As-site Si near the Al$_2$O$_3$/In$_{0.5}$Ga$_{0.5}$As(001) interface with arsenic-terminated In$_{0.5}$Ga$_{0.5}$As, 3.8 Å into the In0.5Ga0.5As from interface 1, the upper As-terminated (001) face of In0.5Ga0.5As against Al2O3 by DFT (r2SCAN) (remark: one site in one model; shallow levels aren't counted) => stable charge state q for E$_F$ anywhere in the In$_{0.5}$Ga$_{0.5}$As band gap -1 e
In-on-P substitution close to the interface of a pseudomorphic In$_{0.5}$Ga$_{0.5}$As layer on InP(001), 5.2 Å into the InP from interface 1, at a site bonded to 4 In by DFT (r2SCAN) (remark: one site in one model; shallow levels aren't counted) => stable charge state q for E$_F$ anywhere in the In$_{0.5}$Ga$_{0.5}$As band gap 0.00 e